Computed values

| crystal | case | method | remark | result |
|---|---|---|---|---|
| elementary step Al(C2H5)3Cl* + TiCl3* → Al(C2H5)2Cl* + Ti(C2H5)Cl3* on the Al-terminated (110) surface of γ-TiAl | - | harmonic transition-state theory on RPBE//rev-vdW-DF2 | may include the slab's own magnetism; the barrier may be too low, as DFT didn't follow the whole path | log10 of the forward reaction rate per site in s⁻¹ at unit coverages and 200 °C 5.0; log10 of the forward reaction rate per site in s⁻¹ at unit coverages and 300 °C 6.3; log10 of the forward reaction rate per site in s⁻¹ at unit coverages and 400 °C 7.3 |
| the reaction Ru(tmm)(CO)* → Ru(tmm)* + CO* on Ru(0001) | tmm: trimethylenemethane | harmonic transition-state theory on rev-vdW-DF2 | this method missed its lab check on barriers | log10 kf(200 °C) in s⁻¹ 7.5; log10 kf(300 °C) in s⁻¹ 8.4; log10 kf(400 °C) in s⁻¹ 9.1; log10 of the reverse reaction rate per site in s⁻¹ at unit coverages and 300 °C 10.1 |